Within r2SCAN+rVV10, a (112̄0)-oriented surface of rhombohedral SrNiSi₂ (R3m) (t_film = 3.9 Å) is found to have a γ_surf of 1.15 J m-2.